Computed values

crystal & symmetry & system & method & remark & result \\
\hline
ZrCu$_{2}$Cd & Fm$\bar{3}$m, cubic & r2SCAN structure & r2SCAN+SOC & - & resistivity–mean free path product, constant-λ approximation 15.9 ×10⁻¹⁶ Ω m² \\
bare tungsten(110) & - & MoOF4 adsorbed on a full inhibitor layer of bis(dimethylamino)dimethylsilane (bound by SiMe2(NMe2)2 → SiC4H12N* + C2H6N*; 1.3 per nm²), less one molecule per cell,, 1.48 nm² cell & r2SCAN+rVV10 & - & nearest-neighbour distance from the molecule's O to surface W 2.01 Å; nearest-neighbour distance from the molecule's Mo to surface W 2.66 Å; z(Mo, precursor) − z(top heavy atom, undisturbed layer) -1.5 Å; Q$_{Bader}$(adsorbate) -1.89 e \\
Langmuir–Hinshelwood step O* + NH$_{2}$* → NH* + OH* over silicon-terminated C49-TiSi$_{2}$(021) (a < c < b cell) & - & - & rev-vdW-DF2 & - & N-H bond length in the transition state (breaking bond) 1.50 Å; H-O separation at the saddle point for the nascent bond 1.13 Å; magnitude of the imaginary vibrational wavenumber at the saddle point, slab kept rigid 579 cm^-1; net Bader charge of the adsorbate at the transition state -2.10 e; ZPE(TS) − ZPE(reactant state) -0.13 eV \\
amorphous In-Ga-Zn-O (In:Ga:Zn = 3:1:1) & - & O atom (bonded to 3 In and 1 Ga; 3.48 Å from the defect) at an O vacancy holding one H (charge -1; as H on metal; the missing O was bonded to 3 In and 1 Ga; nearest metals Ga at 1.4 Å, In at 2.0 Å, In at 2.5 Å, In at 3.6 Å and Ga at 3.9 Å) & r2SCAN & not checked against measurements; a learned potential made the glass; metals trap two of the electrons, and in HSE06 such forms are almost never as stable as charge +1; without the cell's charged background, about 0.2 eV higher per unit of positive charge; with the core hole its sign may differ & ΔE$_{B}$(O 1s, initial state) with respect to the pristine-film O average 0.35 eV; O 1s binding energy shift in the initial-state approximation, relative to the same atom without the defect -0.07 eV \\
gas-phase dissociative electron attachment e⁻ + HCOOMe → O2CH⁻ + CH3 & - & parent molecule: methyl formate & r2SCAN-D4//ωB97X-D3(BJ) & not checked against measurements & thermochemical threshold at 0 K 0.15 eV \\
gas-phase oxidative addition Ir(hfac)(CO) + NH3 → IrH(hfac)(NH2)(CO) & - & hfac: hexafluoroacetylacetonate & PW6B95-D3(BJ)//ωB97X-D3(BJ) & the same calculation in ωB97M-V missed its lab check on activation energies & activation enthalpy at 298 K relative to the separated reactants on the singlet surface -68.8 kJ/mol \\
CH3C(CH3)CH3 adsorbed on N-terminated ε-TaN(10-11) & - & - & optB88-vdW//rev-vdW-DF2 & the same calculation in rev-vdW-DF2 missed its lab check & ΔE$_{f}$ [CH$_{4}$(g)/H$_{2}$(g) reference] 1.55 eV \\
defect complex of an oxygen vacancy and an added nitrogen atom near the a-HfO$_{2}$/a-In$_{2}$O$_{3}$ heterointerface & - & 1.0 Å into the amorphous HfO2 from interface 1 & HISS & one site in one model; a lower structure may be missing; not checked against measurements & E$_{b}$(N) at E$_{F}$ = E$_{C}$ of a-In$_{2}$O$_{3}$ (vs. free N atom, E$_{b}$ > 0 means bound) 4.50 eV \\
amorphous In-Ga-Zn-O (In:Ga:Zn = 10:1:1) & - & In atom (neighbours O at 2.13, 2.16, 2.23, 2.23 and 2.51 Å; H at 1.85 Å; nearest metal In at 3.27 Å; 1.85 Å from the defect) at an O vacancy holding one H (charge -1; as H on metal; the missing O was bonded to 3 In; nearest metals In at 2.1 Å, In at 2.1 Å, In at 3.1 Å, In at 3.6 Å and Ga at 3.7 Å) & HSE06 on r2SCAN geometries & such values missed their lab check, which had only other elements; a learned potential made the glass; it may ionize in a larger cell; metals trap two of the electrons, and in HSE06 such forms are almost never as stable as charge +1; includes a lasting rearrangement of the glass & ¹¹⁵In quadrupolar coupling constant C_Q -289 MHz; η (EFG) 0.78 \\
ordered PbZr$_{0.5}$Ti$_{0.5}$O$_{3}$ & R3m, rhombohedral & W incorporated on the Zr sublattice (W$_{\mathrm{Zr}}$) & HSE06 & - & minimum W–O interatomic distance in charge state +2 1.81 Å; W off-site displacement, q = +2 0.09 Å; minimum W–O interatomic distance in charge state +1 1.78 Å; W off-site displacement, q = +1 0.11 Å; minimum W–O interatomic distance in charge state 0 1.92 Å; W off-site displacement, q = 0 0.11 Å \\
amorphous Si3N4 with 4.3 NH2 and 4.3 NH per nm² & - & reaction N-H* + AsH3 → N-AsH2* + H2, 1.16 nm² cell & ωB97M-V//r2SCAN+rVV10 & not checked against measurements; its edge-sharing tetrahedra may be unusually reactive; one patch of a glass that a learned potential made; the slab has a lower form & energy of the adsorbed products relative to the separated reactants 0.27 eV; energy of the separated products relative to the separated reactants 0.40 eV; energy required to desorb the gaseous product 0.13 eV \\
clean (0001) surface of ruthenium & - & N atom (in C10H24N3W; bonded to C and W, and to Ru of the surface; one of 2 alike) of reacted W(NtBu)2(NMe2)2 (split into C10H24N3W (on Ru) and C2H6N (on Ru)), coverage 0.63 per nm² & RPBE ΔSCF on r2SCAN+rVV10 geometries & its lab check passed, but had no case like this; other products may be lower & binding energy of the N 1s photoemission line (zero at the Fermi level, calibrated using one measured line) 397.05 eV \\
substrate-free Hf$_{0.5}$Zr$_{0.5}$O$_{2}$ film with a thickness of 5 cation layers, cut parallel to the (111) plane of the polar Pca21 crystal & - & polar axis c, Hf and Zr in alternate planes, with 4 HF taken up on each face per 45 Å² cell & one-shot HSE06 on r2SCAN+rVV10 orbitals and geometries & not checked against measurements; includes the effect of the field from its faces' net charge & surface excess energy per unit area relative to the parent crystal and gaseous HF at 0 K, averaged over both sides -0.761 J m-2; E$_{rel}$ w.r.t. monoclinic P21/c bulk and HF(g) at 0 K -149.5 meV per cation; adsorption energy per HF relative to the bare film (negative if favorable) -1.456 eV \\
bilayer of H-WSTe (Te-W-S from the bottom) on MoSe2 in AbA AbA stacking & - & sites lettered from the bottom, anions in capitals, strained to a common lattice & optB86b-vdW & not checked against measurements & potential step ΔV (upper minus lower vacuum) -1298.1 mV \\
a-In-Zn-O (cation ratio In:Zn = 5:1) & - & O atom (bonded to 3 In; to 3 In and 1 Zn without the defect; 2.49 Å from the defect) at interstitial H (charge -1; as H on metal; nearest metals Zn at 1.6 Å, In at 1.9 Å, In at 2.9 Å, Zn at 3.1 Å and In at 3.5 Å) & r2SCAN & such values missed their lab check; a learned potential made the glass; usually not the lowest form at this charge & ¹⁷O quadrupole coupling C_Q (eQV_zz/h) 5.73 MHz; η (EFG) 0.75 \\
amorphous In-Ga-Zn oxide (In:Ga:Zn = 4:2:3) & - & Ga atom (bonded to 4 O at 1.81 to 1.92 Å), defect-free, quenched sample 3 & r2SCAN & such values missed their lab check; a learned potential made the glass & C_Q(⁷¹Ga) 16.3 MHz; η (EFG) 0.86 \\
amorphous In-Ga-Zn-O (In:Ga:Zn = 3:2:1) & - & In atom (bonded to 6 O; 3.08 Å from the defect) at interstitial H (charge -1; as H on metal; nearest metals Ga at 1.8 Å, In at 2.0 Å, Zn at 2.4 Å, In at 2.5 Å and Ga at 2.8 Å) & HSE06 on r2SCAN geometries & such values missed their lab check, which had only other elements; a learned potential made the glass; usually not the lowest form at this charge; includes a lasting rearrangement of the glass & ¹¹⁵In quadrupolar coupling constant C_Q 182 MHz \\
amorphous In-Ga oxide (In:Ga = 3:1) & - & Ga atom (bonded to 5 O; to 4 O without the defect; 1.94 Å from the defect) at an O vacancy (charge +2; the missing O was bonded to 3 In and 1 Ga; nearest metals Ga at 1.9 Å, In at 2.3 Å, In at 2.5 Å, In at 2.5 Å and In at 3.4 Å) & LAK on r2SCAN geometries & such values missed their lab check; a learned potential made the glass; includes a lasting rearrangement of the glass & C_Q(⁷¹Ga) 22.0 MHz \\
A-La$_{2}$O$_{3}$ & - & Cu incorporated on the La sublattice (Cu$_{\mathrm{La}}$), in its lowest form at each charge & DD-r2SCAN & not checked against measurements & (−/2−) CTL above the VBM 3.23 eV; shift per unit pressure of the (-1/-2) defect level measured from the valence band edge, E$_{T}$ − E$_{V}$ 63 meV/GPa; pressure derivative of the (-1/-2) level depth below the conduction-band minimum -60 meV/GPa \\
thermal atomic layer deposition of TiAl on the Al-terminated (110) surface of γ-TiAl by sequential exposure to TiCl$_{4}$ and Al(CH$_{3}$)$_{3}$ & - & doses: 10 Pa for 2 s then 100 Pa for 10 s, with 5 s purges & a mean-field microkinetic model on RPBE//rev-vdW-DF2 (worse than guessing on published processes) & this model missed its lab check; saturation is unsure, as dense layers rebuild the surface; no growth of TiAl, with solid TiC favoured; that may be false, as this functional puts deposition too far uphill; not yet steady & net Al growth per cycle at 100 °C -0.12 atoms/nm²; net Ti growth per cycle at 100 °C -0.12 atoms/nm² \\
one Ni atom on free-standing monolayer h-BN with a 21.8° tilt boundary of pentagons and heptagons, with N-N bonds & - & where it lands from above, in a periodic sheet of 96 atoms & r2SCAN+rVV10 & the cell has a second, opposite boundary & energy of the highest occupied state referenced to the atom-side vacuum level -4.96 eV; LUMO level, with the atom-side vacuum level as zero -2.98 eV \\
O vacancy with added F near the amorphous SiO$_{2}$/amorphous InGaZnO$_{4}$ interface (model 2) & - & 3.4 Å into the amorphous InGaZnO4 from interface 2 & r2SCAN & one site in one model; includes a wider rearrangement of the stack; a lower structure may be missing; not checked against measurements & binding energy of F relative to interstitial F at 7.0 Å into the amorphous InGaZnO$_{4}$, positive for bound, E$_{F}$ at the a-InGaZnO$_{4}$ VBM 1.95 eV; F binding energy relative to interstitial F 7.0 Å into a-InGaZnO$_{4}$, positive if bound, E$_{F}$ at midgap of a-InGaZnO$_{4}$ 2.49 eV \\
P-4m2 Si$_{3}$Ge with 2.5×10²⁰ Ga atoms/cm³ occupying 2.08% of the Ge positions & - & ordered alloy, periodic array of neutral dopants, at the undoped r2SCAN lattice, no spin-orbit coupling & LAK on r2SCAN geometries & not checked against measurements & E$_{VBM}$ − E$_{F}$ 0.152 eV; depth of the Fermi level below the CBM 1.042 eV \\
adsorbed Cu monomer on the p(2×2) buckled-dimer phase of clean Si(100) & - & unreacted with the surface & HSE06+D3(BJ)//r2SCAN+rVV10 & the same calculation in r2SCAN+rVV10 missed its lab check; the program warned about an electronic state & binding energy relative to the free atom (positive = bound) 2.86 eV \\